formula	symmetry	case	method	remark	result
ReTa3S6Se2	Imm2	-	r2SCAN meta-GGA	-	DOS within ~0.4 eV of E_F 0.337 states/eV per atom
Co3U2Si	P63/mmc	ε_biax = +3.6% in the (0001) plane	GGA-PBEsol	-	DOS within ~0.4 eV of E_F 1.647 states/eV per atom; spin polarization near E_F 11.16 %; highest spin moment of any atom 0.456 Bohr magnetons; ΔE vs. the undeformed cell 33.76 meV per atom; mean in-plane normal stress in the tension-positive convention 10.28 GPa
Pt2Sn2VSe10	P-3m1	-	TASK	-	DOS within ~0.4 eV of E_F 0.228 states/eV per atom; spin polarization near E_F 66.05 %; highest spin moment of any atom 2.001 Bohr magnetons
In4SiS3	Pmmm	-	GGA-PBEsol	doubtful: it relaxed to a cell whose proportions differ from the given one's by over 8%	DOS within ~0.4 eV of E_F 0.301 states/eV per atom; total energy with respect to the I4/mmm-ordered phase 7.705 meV per atom